| Formula | Symmetry | Theory | Result |
|---|---|---|---|
| Li2AgUSe4 | P2/m | DFT-r2SCAN | occupied Se 4p band centre relative to E<sub>F</sub> -2.51 eV |
| HfN<sub>2</sub>Zn | P3m1 | DFT-r2SCAN | energy above the convex hull 0.0 meV per atom; atomization energy per atom 5.53 eV atom⁻¹; density ρ 9.37 g cm⁻³; energy of formation including the spin-orbit interaction -1.173 eV atom⁻¹ |
| Ca4AlN | Cmcm | r²SCAN+rVV10 | magnetization 0.008 T; spin polarization P at the Fermi energy 51 % |
| Bi3BS6 | Cmc21 | DFT-r2SCAN | main component V<sub>zz</sub> of the EFG tensor at B -0.35 ×10²¹ V/m²; EFG asymmetry parameter η at the B site 0.39; absolute value of eQV_zz/h at the boron nucleus 0.344 MHz; highest ν<sub>NQR</sub>(B) 0.176 MHz |
| Au<sub>3</sub>Sr<sub>2</sub>Zn<sub>5</sub> | P-4m2 | DFT-r2SCAN | ω<sub>p</sub> 5.04 eV; root-mean-square Fermi velocity 7.11 ×10⁵ m/s; ρ<sub>0λ</sub> product 15.0 ×10⁻¹⁶ Ω m²; min. plasma freq. 3.46 eV; maximum Drude plasma frequency 5.66 eV; ρλ along the most favorable axis 11.8 ×10⁻¹⁶ Ω m² |
| Co<sub>3</sub>K<sub>2</sub>S<sub>4</sub> | Fmmm | DFT-r2SCAN | magnetization 0.19 T |
| Cs2PdTeS | Imm2 | r²SCAN+rVV10 | 5p-projected electron count per Cs site in the occupied bands 6.0; cesium 5p band centre (filled states only, valence band top at zero) -8.95 eV; 4d-projected electron count per Pd site in the occupied bands 9.2; palladium 4d band centre (filled states only, valence band top at zero) -2.31 eV; 5s-projected electron count per Te site in the occupied bands 1.8; tellurium 5s band centre (filled states only, valence band top at zero) -10.71 eV |
| FeGaTi<sub>2</sub> | P4/mmm | DFT-r2SCAN | unscreened plasma energy of the conduction electrons 2.98 eV; minimum unscreened plasma energy over polarizations 1.81 eV; lowest plasmon energy 15.53 eV; solar absorptance of an opaque sample 45 %; visible light transmittance of a 10 nm film 20 %; energy width ΔE of the hyperbolic window 0.00 eV |
| Ag<sub>9</sub>BiIn<sub>2</sub> | P4/mmm | DFT-r2SCAN | ε′(633 nm) -17; imaginary part of the dielectric function at 633 nm 10 |
| F<sub>8</sub>KNa<sub>2</sub>Zr | P2/m | DFT-r2SCAN | mean atoms-in-molecules (AIM) charge on K 0.91 e; mean atoms-in-molecules (AIM) charge on Na 0.92 e; mean atoms-in-molecules (AIM) charge on Zr 2.88 e; mean atoms-in-molecules (AIM) charge on F -0.70 e |
| ScZrCu6 | Pmm2 | DFT-r2SCAN | reflectivity (450 nm) 49 %; reflectivity (550 nm) 49 %; reflectivity (633 nm) 53 %; reflectivity (650 nm) 54 % |
| Ni<sub>5</sub>Zr<sub>3</sub> | P4/mmm | DFT-r2SCAN | 4d-projected electron count per Zr site in the occupied bands 3.2; occupied Zr 4d band centre relative to E<sub>F</sub> -2.45 eV; 3d-projected electron count per Ni site in the occupied bands 8.8; occupied Ni 3d band centre relative to E<sub>F</sub> -1.87 eV |
| I<sub>6</sub>Na<sub>2</sub>NpRb | R3 | r²SCAN+rVV10 | magnetization 0.11 T |
| KAgCr2O7 | Pnma | DFT-r2SCAN | energy above the convex hull 0.0 meV per atom; atomization energy per atom 4.50 eV atom⁻¹; density ρ 3.67 g cm⁻³ |
| B<sub>2</sub>BaO<sub>7</sub>Sb<sub>2</sub> | R32 | DFT-r2SCAN | non-SOC r2SCAN band gap 2.96 eV |
| AcIn<sub>2</sub>LaSe<sub>4</sub> | P2/m | r²SCAN + SOC | hole-band spin splitting 0.00 meV; spin-splitting parameter α of the valence band 0.00 eV Å; magnitude of the conduction-band spin splitting 0.00 meV; CB spin-splitting coefficient α 0.00 eV Å |